According to HSE06, SrPbW2O8 [I-4] (on the lattice of BaSrW2O8) has a theoretical band gap of 5.1 eV.
At the HSE06 level, InAlN2 [P-3m1] shows a theoretical band gap of 2.2 eV. Experimentally, Al0.5In0.5N (alloy, wurtzite, P63mc) has an optical gap of 2.56 eV (film, sputtered on sapphire, degenerate n-type 10^20-10^21 cm-3, Burstein-Moss shifted).
According to HSE06, Cs3RhClF5 [Cm] has a first-shell ⟨d⟩ at the Cs site of 2.996 Å.
According to PBEsol, intermetallic Pt4Ni [I4/mmm, tetragonal] has a formation energy per atom of 0.0 eV atom⁻¹.
At the r2SCAN level, Pb2HgS2Te [Cm, monoclinic] shows a lowest q = 0 optical phonon frequency ν_opt (minus sign if imaginary) of 30.05 cm^-1.
According to HLE17, CaV4O10 [Pmm2] (no spin) has a DOS within ~0.4 eV of E_F of 0.430 states/eV per atom.
At the PET-OMat-S (machine-learned potential) level, Al4As3Sb [R3m] (+1% uniaxial strain along [0001]) shows an energy relative to the unstrained structure of 0.882 meV/atom and a longitudinal stress in uniaxial tension (+) or compression (−) of 1.131 GPa.
According to vdW-DF-cx, C12H36Cl12O6S6Tc3 [P-1, triclinic] (at a pressure of 3 GPa) (remark: doubtful) has an electron effective mass m* of 4.81 m0.
According to PBEsol, intermetallic Nb2CoIrNi8 [P-4m2, tetragonal] (-0.8% strain applied along the [100] axis) has a net spin moment of 0.2 μB per atom.
According to rev-vdW-DF2, AuGa2Sb3As6 [P3m1, trigonal] has an average volume per atom of 28 Å³ per atom.
According to HSE06, Rb2Al2Se3S [P1, triclinic] (at a pressure of 4 GPa) has an a-axis length of 5.802 Å, a length of lattice vector b of 6.669 Å, a lattice constant c of 6.727 Å, a crystallographic density D_x of 3.857 g cm⁻³, a mean nearest-neighbour (NN) spacing of 2.564 Å and a shortest Al–X distance (X in the first shell) of 2.229 Å.
At the PBEsol level, Cd3Be2STe4 [Cm, monoclinic] (+3% shear, axes [010] and [100]) shows an electron effective mass m* of 0.14 m0.